Crystal, Space group, Case, Method, Remark, Result
Cu2MnSiS4, "I-42m, No. 121", -, HSE, -, E_f -0.8 eV/atom
ordered In0.375Ga0.625Se0.5S0.5, "Pm, No. 6", "sheet, 2 layers", rVV10, doubtful, CBM depth below vacuum 4.7 eV
U3Ru2RhSn3, "P-6, No. 174", -, GGA-PBEsol, -, E_f -0.2 eV/atom
Ni5SnSe2, "I4/mmm, No. 139", -, r²SCAN, -, density of states within about 0.2 eV of the Fermi energy 0.584 states/eV per atom
Mg3Cd3Zn2O8, Amm2, "neutral Mg-on-Cd antisite (site 2 of 2), 32-atom cell", r²SCAN, -, average displacement of first-nearest-neighbor atoms away from the defect site -0.141 Å; maximum host-atom displacement 0.322 Å
CsMgTlCl6, P312, -, HSE, -, a-axis length 6.684 Å; cell length c 7.838 Å
Fe6Co, "R-3m, No. 166", -, r²SCAN, -, calculated band gap 0.0 eV
Ti3Ni3Ge2Si, P-62m, "(10-10) surface, 16.0 Å film", GGA-PBEsol, -, density of states within about 0.2 eV of the Fermi energy 0.832 states/eV per atom
RhPdZnGa (110) surface, "P4mm, No. 99", 8.6 Å film, HSE12, -, calculated band gap 0.0 eV
K2CdCl4 (100) surface, "C2/m, No. 12", 5.7 Å film, r²SCAN+D3(BJ), -, E_vac − E_VBM 6.2 eV
K2SrBe2F8, "R-3m, No. 166", "Mg-for-Be substitution (MgBe), 1 in 8", GGA-PBEsol, -, energy of substitution 0.6 eV
Mn3FeCo4, "Pmm2, No. 25", -, MACE-MPA-0 (machine-learned potential), -, incompressibility 170 GPa